Relaxed structures from a DFT study of Ir on Si's site at the 90° Shockley partial in Si (Fd-3m)

They can include metastable forms and reference structures, such as a clean host or a free molecule. Learned potentials proposed many of the starting structures, and made any amorphous part.

The defect in the dipole's cell (IrSi575, net moment 1 μB), relaxed in r2SCAN:
576
Lattice="18.8433 -18.9121 -0.0004 21.0148 18.9121 -0.0003 0 0 15.3992" pbc="T T T"
Si 16.453 -12.987 0.041
Si 23.082 -12.986 0.045
Si 18.67 -12.198 0.037
Si 25.255 -12.149 0.041
Si 11.934 -9.837 0.028
Si 18.642 -9.837 -0.001
Si 7.473 -6.652 0.048
Si 9.704 -5.784 0.045
Si 31.83 -2.931 0.025
Si 30.739 3.417 0.045
Si 30.729 5.821 0.033
Si 32.956 6.68 0.039
Si 26.258 9.049 0.004
Si 28.493 9.861 0.03
Si 15.162 12.166 0.027
Si 21.751 12.209 0.033
Si 17.336 12.996 0.031
Si 23.966 12.997 0.045
Si 21.001 -16.149 0.095
Si 16.547 -15.348 0.078
Si 9.694 -3.368 0.066
Si 5.061 -2.747 0.103
Si 35.349 2.759 0.085
Si 8.643 2.898 0.128
Si 4.335 3.572 0.099
Si 17.235 15.348 0.072
Si 23.865 15.357 0.085
Si 19.409 16.161 0.086
Si 31.395 -0.66 0.169
Si 37.917 -0.395 0.173
Si 2.468 0.404 0.181
Si 35.647 0.398 0.213
Si 4.727 -0.391 0.254
Si 9.085 0.62 0.532
Si 11.357 0.629 1.424
Si 15.752 -0.394 1.695
Si 24.715 0.383 1.716
Si 13.151 -3.47 1.825
Si 19.909 -3.54 1.835
Si 26.577 -3.467 1.849
Si 15.454 -2.739 1.823
Si 22.147 -2.736 1.831
Si 22.44 -0.388 1.765
Ir 29.631 -0.373 1.83
Si 18.017 0.394 1.761
Si 18.291 2.743 1.82
Si 24.99 2.733 1.836
Si 11.774 2.911 1.785
Si 20.528 3.547 1.836
Si 13.989 3.597 1.805
Si 14.051 5.936 1.845
Si 15.291 -9.838 1.926
Si 21.963 -9.824 1.921
Si 28.516 -9.796 1.871
Si 17.525 -9.054 1.917
Si 24.163 -9.002 1.914
Si 30.721 -6.782 1.869
Si 17.562 -6.69 1.878
Si 24.209 -6.645 1.881
Si 13.086 -5.85 1.879
Si 19.796 -5.899 1.873
Si 26.425 -5.838 1.866
Si 28.787 -2.579 1.858
Si 27.294 3.459 1.852
Si 27.346 5.846 1.894
Si 20.633 5.906 1.871
Si 16.258 6.701 1.867
Si 22.867 6.696 1.883
Si 9.682 6.8 1.863
Si 16.278 9.045 1.904
Si 22.899 9.06 1.918
Si 11.897 9.813 1.87
Si 25.131 9.842 1.931
Si 18.475 9.852 1.914
Si 17.687 -16.139 2.01
Si 19.887 -15.344 2.011
Si 13.08 -13.017 1.971
Si 19.788 -12.985 1.968
Si 15.311 -12.212 1.96
Si 21.988 -12.184 1.963
Si 10.814 -9.02 1.954
Si 10.827 -6.616 1.958
Si 32.897 -5.977 1.951
Si 6.316 -5.885 1.979
Si 32.826 -3.645 2.013
Si 6.241 -3.512 2.016
Si 34.961 -2.775 2
Si 8.463 -2.646 2.027
Si 31.926 2.679 1.996
Si 5.433 2.77 2.034
Si 34.167 3.518 1.998
Si 7.563 3.661 2.041
Si 7.504 5.993 1.97
Si 29.596 6.635 1.951
Si 29.609 9.038 1.955
Si 18.436 12.207 1.952
Si 25.105 12.215 1.964
Si 20.634 13 1.962
Si 20.526 15.357 2.002
Si 22.723 16.151 2.015
Si 34.479 -0.451 2.1
Si 1.393 -0.401 2.098
Si 38.995 0.411 2.085
Si 32.121 0.31 2.217
Si 5.796 0.422 2.204
Si 8.079 -0.309 2.391
Si 12.377 -0.302 3.42
Si 28.001 0.21 3.49
Si 14.674 0.407 3.595
Si 29.63 -3.728 3.749
Si 25.424 -2.743 3.742
Si 12.027 -2.644 3.741
Si 19.097 -0.4 3.692
Si 25.716 -0.402 3.657
Si 21.357 0.405 3.698
Si 14.999 2.75 3.722
Si 17.223 3.537 3.748
Si 10.772 3.76 3.736
Si 18.636 -9.844 3.846
Si 25.224 -9.821 3.842
Si 14.167 -9.047 3.847
Si 20.851 -9.049 3.84
Si 27.419 -9.045 3.798
Si 14.199 -6.665 3.808
Si 20.886 -6.692 3.801
Si 27.421 -6.724 3.786
Si 29.63 -6.037 3.78
Si 16.455 -5.9 3.798
Si 23.1 -5.887 3.796
Si 16.557 -3.537 3.754
Si 23.207 -3.536 3.759
Si 18.821 -2.751 3.756
Si 28.387 2.595 3.765
Si 21.617 2.756 3.757
Si 23.881 3.539 3.762
Si 17.325 5.894 3.786
Si 23.975 5.903 3.802
Si 10.777 6.065 3.776
Si 12.996 6.742 3.775
Si 19.54 6.696 3.799
Si 26.23 6.668 3.818
Si 12.997 9.063 3.795
Si 19.57 9.056 3.834
Si 15.193 9.837 3.83
Si 21.785 9.848 3.846
Si 21 -16.151 3.943
Si 16.537 -15.355 3.925
Si 16.446 -12.993 3.89
Si 23.08 -12.99 3.894
Si 18.663 -12.205 3.885
Si 25.252 -12.155 3.888
Si 11.927 -9.847 3.877
Si 7.474 -6.653 3.898
Si 9.705 -5.784 3.895
Si 9.695 -3.368 3.916
Si 35.334 2.753 3.93
Si 30.698 3.382 3.901
Si 4.334 3.569 3.947
Si 30.708 5.799 3.886
Si 32.94 6.664 3.892
Si 26.257 9.051 3.852
Si 28.493 9.859 3.88
Si 15.157 12.173 3.87
Si 21.751 12.209 3.882
Si 17.33 13.003 3.878
Si 23.966 12.996 3.893
Si 17.224 15.358 3.925
Si 23.865 15.356 3.932
Si 19.403 16.162 3.927
Si 31.754 -2.88 3.962
Si 5.061 -2.747 3.953
Si 37.876 -0.399 3.984
Si 2.466 0.402 4.029
Si 35.579 0.385 4.016
Si 8.645 2.898 3.978
Si 4.727 -0.392 4.103
Si 31.078 -0.642 4.214
Si 9.089 0.62 4.382
Si 11.362 0.629 5.275
Si 28.905 -0.629 5.425
Si 15.752 -0.394 5.546
Si 22.409 -0.386 5.634
Si 18.018 0.393 5.612
Si 24.662 0.407 5.597
Si 11.775 2.911 5.636
Si 28.517 -9.794 5.72
Si 30.729 -6.777 5.714
Si 17.561 -6.691 5.728
Si 24.156 -6.701 5.727
Si 13.086 -5.851 5.728
Si 19.795 -5.9 5.722
Si 26.358 -5.935 5.709
Si 26.412 -3.601 5.679
Si 13.152 -3.47 5.675
Si 19.906 -3.541 5.687
Si 28.624 -2.928 5.677
Si 15.454 -2.739 5.673
Si 22.143 -2.736 5.682
Si 18.291 2.742 5.67
Si 24.969 2.749 5.693
Si 20.528 3.546 5.685
Si 27.27 3.464 5.694
Si 13.992 3.596 5.656
Si 14.052 5.935 5.695
Si 20.633 5.905 5.72
Si 27.339 5.85 5.738
Si 16.259 6.701 5.715
Si 22.867 6.695 5.731
Si 9.684 6.801 5.713
Si 16.278 9.046 5.75
Si 11.899 9.816 5.716
Si 13.082 -13.018 5.82
Si 19.778 -12.997 5.816
Si 15.311 -12.21 5.809
Si 21.976 -12.202 5.812
Si 15.292 -9.838 5.775
Si 21.941 -9.848 5.77
Si 17.525 -9.055 5.766
Si 10.812 -9.023 5.804
Si 24.136 -9.043 5.763
Si 10.827 -6.617 5.807
Si 32.907 -5.974 5.8
Si 6.317 -5.885 5.828
Si 31.93 2.669 5.847
Si 34.16 3.52 5.846
Si 7.505 5.994 5.819
Si 29.592 6.629 5.805
Si 29.608 9.035 5.805
Si 22.899 9.059 5.767
Si 25.13 9.843 5.78
Si 18.475 9.852 5.762
Si 18.434 12.208 5.798
Si 25.106 12.215 5.813
Si 20.633 13.002 5.809
Si 20.522 15.359 5.847
Si 17.679 -16.145 5.855
Si 19.879 -15.353 5.858
Si 32.847 -3.641 5.866
Si 6.242 -3.513 5.864
Si 34.973 -2.753 5.859
Si 8.464 -2.647 5.876
Si 1.375 -0.404 5.933
Si 38.965 0.403 5.911
Si 5.434 2.77 5.882
Si 7.564 3.662 5.889
Si 22.721 16.15 5.86
Si 34.527 -0.418 5.974
Si 32.21 0.31 6.072
Si 5.8 0.423 6.05
Si 8.081 -0.31 6.239
Si 12.38 -0.302 7.272
Si 27.999 0.316 7.412
Si 14.679 0.407 7.449
Si 25.723 -0.402 7.504
Si 27.418 -9.052 7.65
Si 27.419 -6.734 7.636
Si 29.639 -6.062 7.638
Si 16.455 -5.9 7.648
Si 23.097 -5.89 7.649
Si 29.644 -3.761 7.614
Si 16.557 -3.537 7.605
Si 23.2 -3.533 7.615
Si 18.82 -2.751 7.609
Si 25.42 -2.748 7.601
Si 12.028 -2.643 7.592
Si 19.087 -0.399 7.551
Si 21.341 0.408 7.565
Si 28.385 2.658 7.624
Si 15 2.752 7.574
Si 21.611 2.759 7.612
Si 17.226 3.535 7.599
Si 23.871 3.549 7.622
Si 10.771 3.759 7.586
Si 17.327 5.891 7.635
Si 10.777 6.065 7.626
Si 12.996 6.743 7.624
Si 19.542 6.694 7.65
Si 12.998 9.064 7.643
Si 16.449 -12.989 7.739
Si 23.078 -12.993 7.743
Si 18.665 -12.203 7.735
Si 25.251 -12.16 7.739
Si 11.929 -9.846 7.727
Si 18.636 -9.842 7.697
Si 25.222 -9.827 7.693
Si 14.168 -9.046 7.696
Si 20.85 -9.05 7.691
Si 7.473 -6.653 7.748
Si 14.2 -6.664 7.658
Si 20.883 -6.691 7.654
Si 9.705 -5.784 7.744
Si 30.714 5.799 7.739
Si 23.971 5.91 7.657
Si 26.227 6.67 7.669
Si 32.945 6.667 7.742
Si 19.571 9.054 7.683
Si 26.256 9.053 7.702
Si 15.196 9.834 7.678
Si 21.787 9.846 7.696
Si 28.493 9.86 7.73
Si 15.164 12.168 7.716
Si 21.751 12.207 7.729
Si 17.336 13.002 7.727
Si 23.967 12.994 7.742
Si 20.998 -16.152 7.79
Si 16.542 -15.35 7.774
Si 9.695 -3.368 7.766
Si 31.767 -2.885 7.801
Si 5.062 -2.748 7.799
Si 37.903 -0.396 7.844
Si 35.343 2.76 7.779
Si 8.644 2.898 7.827
Si 30.717 3.382 7.755
Si 4.332 3.567 7.796
Si 17.236 15.356 7.772
Si 23.866 15.356 7.779
Si 19.412 16.162 7.779
Si 4.724 -0.393 7.944
Si 2.462 0.401 7.864
Si 35.63 0.398 7.879
Si 31.294 -0.605 8.139
Si 9.086 0.62 8.232
Si 11.358 0.63 9.124
Si 29.076 -0.626 9.213
Si 15.757 -0.394 9.403
Si 26.434 -3.589 9.532
Si 13.153 -3.469 9.526
Si 19.906 -3.54 9.541
Si 28.65 -2.908 9.517
Si 15.457 -2.739 9.526
Si 22.142 -2.736 9.539
Si 22.42 -0.387 9.488
Si 18.025 0.393 9.476
Si 24.678 0.405 9.455
Si 18.292 2.743 9.525
Si 24.975 2.751 9.542
Si 11.773 2.912 9.486
Si 20.53 3.545 9.544
Si 13.989 3.6 9.506
Si 14.049 5.941 9.547
Si 15.295 -9.834 9.626
Si 21.946 -9.844 9.62
Si 28.518 -9.799 9.572
Si 17.527 -9.052 9.617
Si 24.142 -9.038 9.613
Si 30.736 -6.791 9.571
Si 17.562 -6.689 9.579
Si 24.165 -6.694 9.578
Si 32.916 -5.987 9.647
Si 19.795 -5.899 9.575
Si 26.37 -5.926 9.559
Si 13.088 -5.85 9.579
Si 27.272 3.489 9.555
Si 20.634 5.905 9.574
Si 27.338 5.865 9.595
Si 16.26 6.697 9.562
Si 22.868 6.695 9.589
Si 9.683 6.798 9.564
Si 16.282 9.039 9.595
Si 22.898 9.059 9.62
Si 11.902 9.806 9.572
Si 18.477 9.85 9.61
Si 25.132 9.838 9.635
Si 18.44 12.204 9.645
Si 17.688 -16.14 9.704
Si 19.885 -15.349 9.707
Si 13.09 -13.011 9.67
Si 19.783 -12.992 9.665
Si 15.317 -12.205 9.659
Si 21.981 -12.198 9.662
Si 10.814 -9.02 9.654
Si 10.828 -6.615 9.657
Si 6.315 -5.884 9.678
Si 32.86 -3.655 9.703
Si 6.239 -3.511 9.714
Si 34.987 -2.759 9.706
Si 8.461 -2.646 9.726
Si 31.956 2.664 9.705
Si 5.431 2.769 9.732
Si 34.175 3.529 9.697
Si 7.561 3.66 9.74
Si 7.504 5.991 9.67
Si 29.595 6.635 9.655
Si 29.61 9.039 9.655
Si 25.105 12.213 9.665
Si 20.638 13 9.658
Si 20.534 15.357 9.695
Si 22.73 16.151 9.709
Si 1.398 -0.401 9.782
Si 34.61 -0.412 9.847
Si 39.004 0.411 9.758
Si 5.79 0.421 9.899
Si 32.329 0.317 9.993
Si 8.075 -0.309 10.088
Si 12.375 -0.302 11.12
Si 28.086 0.313 11.219
Si 25.789 -0.395 11.343
Si 14.67 0.408 11.296
Si 12.025 -2.643 11.441
Si 19.113 -0.399 11.412
Si 21.382 0.403 11.436
Si 14.998 2.752 11.422
Si 10.77 3.76 11.437
Si 18.641 -9.837 11.547
Si 25.225 -9.824 11.543
Si 14.172 -9.042 11.547
Si 20.856 -9.044 11.541
Si 27.421 -9.048 11.5
Si 14.202 -6.661 11.509
Si 20.891 -6.686 11.504
Si 27.426 -6.728 11.487
Si 29.644 -6.05 11.488
Si 16.459 -5.897 11.5
Si 23.106 -5.882 11.499
Si 29.658 -3.747 11.462
Si 16.562 -3.534 11.458
Si 23.217 -3.525 11.466
Si 18.828 -2.749 11.465
Si 25.441 -2.736 11.453
Si 28.407 2.658 11.465
Si 21.623 2.756 11.468
Si 17.222 3.539 11.45
Si 23.886 3.537 11.481
Si 17.324 5.895 11.487
Si 23.977 5.902 11.512
Si 10.775 6.066 11.479
Si 12.993 6.747 11.48
Si 19.54 6.697 11.5
Si 26.234 6.66 11.534
Si 12.995 9.07 11.505
Si 19.57 9.056 11.534
Si 15.201 9.82 11.524
Si 21.785 9.849 11.548
Si 20.998 -16.151 11.642
Si 16.556 -15.342 11.624
Si 16.458 -12.982 11.589
Si 23.079 -12.991 11.594
Si 18.673 -12.197 11.585
Si 25.252 -12.158 11.589
Si 11.932 -9.841 11.577
Si 7.472 -6.652 11.597
Si 9.704 -5.784 11.594
Si 9.693 -3.367 11.615
Si 31.792 -2.896 11.637
Si 35.362 2.767 11.629
Si 30.731 3.394 11.598
Si 4.333 3.568 11.647
Si 30.721 5.807 11.587
Si 32.952 6.674 11.591
Si 26.258 9.046 11.56
Si 28.493 9.861 11.58
Si 15.176 12.148 11.556
Si 21.75 12.21 11.582
Si 17.344 12.995 11.575
Si 23.966 12.996 11.594
Si 17.254 15.347 11.613
Si 23.864 15.358 11.633
Si 19.426 16.16 11.625
Si 5.06 -2.747 11.652
Si 37.96 -0.393 11.694
Si 2.459 0.401 11.726
Si 35.72 0.413 11.724
Si 8.643 2.899 11.678
Si 4.722 -0.391 11.801
Si 31.342 -0.616 11.987
Si 9.083 0.62 12.081
Si 11.356 0.629 12.974
Si 29.134 -0.591 13.084
Si 15.749 -0.393 13.246
Si 18.014 0.395 13.315
Si 24.798 0.384 13.342
Si 11.773 2.91 13.335
Si 28.517 -9.789 13.425
Si 30.727 -6.757 13.438
Si 17.57 -6.684 13.43
Si 24.175 -6.686 13.428
Si 19.806 -5.893 13.427
Si 26.38 -5.911 13.408
Si 13.086 -5.85 13.428
Si 26.457 -3.572 13.386
Si 13.15 -3.469 13.374
Si 19.923 -3.534 13.393
Si 28.674 -2.877 13.366
Si 15.453 -2.738 13.373
Si 22.167 -2.731 13.396
Si 22.495 -0.388 13.356
Si 18.29 2.744 13.372
Si 25.002 2.736 13.401
Si 27.304 3.437 13.424
Si 20.528 3.548 13.39
Si 13.989 3.596 13.355
Si 14.05 5.935 13.396
Si 20.633 5.908 13.422
Si 16.258 6.702 13.417
Si 22.867 6.696 13.436
Si 9.683 6.805 13.416
Si 11.895 9.832 13.431
Si 13.1 -13 13.519
Si 19.784 -12.991 13.517
Si 15.325 -12.198 13.509
Si 21.982 -12.195 13.513
Si 15.3 -9.828 13.476
Si 21.95 -9.839 13.471
Si 10.814 -9.019 13.504
Si 17.533 -9.047 13.468
Si 24.146 -9.03 13.464
Si 10.827 -6.615 13.507
Si 32.93 -6.015 13.484
Si 6.315 -5.884 13.528
Si 32.895 -3.698 13.516
Si 35.005 -2.768 13.541
Si 31.972 2.69 13.547
Si 34.19 3.542 13.544
Si 27.354 5.833 13.457
Si 7.505 5.997 13.521
Si 29.599 6.637 13.503
Si 16.279 9.046 13.453
Si 29.609 9.041 13.504
Si 22.898 9.06 13.469
Si 25.13 9.843 13.484
Si 18.476 9.85 13.463
Si 18.438 12.204 13.5
Si 25.104 12.216 13.515
Si 20.635 13.002 13.512
Si 17.687 -16.141 13.56
Si 19.886 -15.348 13.561
Si 6.24 -3.511 13.565
Si 8.462 -2.646 13.576
Si 1.393 -0.4 13.65
Si 38.994 0.408 13.637
Si 5.432 2.771 13.583
Si 7.562 3.664 13.591
Si 20.527 15.359 13.553
Si 22.725 16.152 13.566
Si 34.684 -0.413 13.659
Si 5.793 0.423 13.752
Si 32.447 0.362 13.759
Si 8.076 -0.309 13.939
Si 12.375 -0.302 14.969
Si 14.671 0.407 15.145
Si 19.097 -0.399 15.242
Si 25.949 -0.419 15.244
Si 27.43 -6.704 15.343
Si 16.457 -5.897 15.347
Si 16.558 -3.535 15.304
Si 23.24 -3.523 15.322
Si 18.822 -2.748 15.306
Si 25.474 -2.733 15.322
Si 12.025 -2.644 15.291
Si 28.38 0.191 15.299
Si 21.358 0.405 15.252
Si 14.998 2.75 15.272
Si 21.62 2.757 15.309
Si 17.222 3.538 15.299
Si 23.885 3.54 15.32
Si 10.77 3.759 15.286
Si 17.324 5.895 15.337
Si 10.776 6.064 15.326
Si 12.995 6.743 15.325
Si 19.539 6.697 15.35
Si 12.996 9.064 15.347
Si 25.23 -9.812 15.395
Si 14.172 -9.04 15.396
Si 20.859 -9.042 15.392
Si 27.424 -9.03 15.353
Si 14.202 -6.66 15.357
Si 20.899 -6.684 15.356
Si 29.633 -5.987 15.357
Si 23.117 -5.876 15.352
Si 29.645 -3.661 15.353
Si 28.46 2.61 15.357
Si 23.976 5.903 15.355
Si 26.232 6.663 15.373
Si 19.57 9.056 15.385
Si 15.195 9.833 15.384
Si 21.785 9.848 15.397
